First-principles data

P6_3/mcm Sc5Si3(0001) on top of I4/mmm WSi2(110) by r2SCAN+rVV10 => work of separation 2.96 J m-2, shortest nearest-neighbor distance across the interface 2.56 Å, ΔΦ (Sc5Si3 relative to WSi2) -0.0921 eV
Fm-3m SrCl2(110) on top of Fm-3m Mg2Sn(110), coincidence cell 2 by r2SCAN+rVV10 => work of separation 0.647 J m-2, shortest nearest-neighbor distance across the interface 2.67 Å, dipole potential step across the interface -2.58 eV
Pm-3m SrMg(100) on top of Fm-3m CaO(100) by r2SCAN+rVV10 => shortest nearest-neighbor distance across the interface 2.06 Å, dipole potential step across the interface 2.19 eV
C2/m Ni3Sn4(001) on top of I4/mmm TiAl3(001) by r2SCAN+rVV10 => work of separation 2.81 J m-2, shortest nearest-neighbor distance across the interface 2.34 Å, ΔΦ (Ni3Sn4 relative to TiAl3) 0.0824 eV